Calculated properties

Formula	Space group	Case	Method	Displacement of the F atom from the lattice site (charge 0) [Å]
Si2ON2	Cmc21	F on N's site	r2SCAN	1.26